First-principles data

We ran PBEsol on ZrAg5Sb (space group P4/mmm) and found that its density of states within about 0.2 eV of the Fermi level is 0.655 states/eV per atom.